- Na(110)–polar orthorhombic hafnia-type HfO2(210) interface: r2SCAN+rVV10 (remark: this method failed a lab check: a work of adhesion's change between two substrates) work of separation (WoS) 0.90 J m-2, work of adhesion W_ad (at most 2γ_metal) 0.53 J m-2, wetting angle θ 0 °
- double-layer ReAg2Cl6: r2SCAN+rVV10 (remark: this method failed a lab check: normal stiffness) normal traction–separation stiffness 46.2 GPa/nm
- C2/m CuAl(11-2) on Fm-3m ZrO2(110): r2SCAN+rVV10 (remark: this method failed a lab check: work of separation) work of interfacial separation 1.56 J m-2
- TaSi2/Si(001) metal-semiconductor junction, with segregated Te: r2SCAN meta-GGA energy per unit interface area 1.64 J m-2
- film of a-Ga0.6Si0.4O1.46N0.16 on GaN: r2SCAN meta-GGA (remark: a learned potential made the glass) density of the insulating layer 3.484 g/cm^3, ε_inf (insulator) 2.761
- film of a-TiO1.22N0.52 on 4H-SiC: r2SCAN with hybrid band edges (remark: a learned potential made the glass; this method failed a lab check: barrier for electrons) ΔE_c (TiO1.22N0.52 relative to 4H-SiC) -0.829 eV
- SrZnO2(001) covered by YPO4(100): r2SCAN+rVV10 work of interfacial separation 1.94 J m-2, shortest nearest-neighbor distance across the interface 2.33 Å, potential step due to the interface dipole 2.25 eV
- Ca2Sn(001) covered by HfSi(110): r2SCAN+rVV10 shortest nearest-neighbor distance across the interface 2.70 Å, potential step due to the interface dipole 0.98 eV
- AgMg(110)–Sr-terminated SrHfO3(101) interface: r2SCAN+rVV10 (remark: this method failed a lab check: a work of adhesion's change between two substrates) work of separation (WoS) 0.82 J m-2, work of adhesion W_ad (at most 2γ_metal) 0.82 J m-2, wetting angle θ 104 °
- rhombohedral Ga2O3(0001) covered by AuSn(0001): r2SCAN+rVV10 shortest nearest-neighbor distance across the interface 2.28 Å
- ZnTe(110)/CdZnTe2(112) [zincblende (110)] stack: HSE06 hybrid DFT (remark: not checked against measurements) ΔE_v (ZnTe relative to CdZnTe2) -0.01 eV, ΔE_c (ZnTe relative to CdZnTe2) 0.49 eV
- amorphous Zr1O1.71N0.19 on 3C-SiC: r2SCAN with hybrid band edges (remark: a learned potential made the glass; this method failed its lab check) ΔE_c (Zr1O1.71N0.19 relative to 3C-SiC) 1.655 eV, ΔE_v (3C-SiC relative to Zr1O1.71N0.19) 0.86 eV